Simulation summary

* (010)-oriented Cu2CdSiSe3Te surface (No. 8), film thickness 4.1 Å: PBEsol surface energy σ 0.41 J m⁻²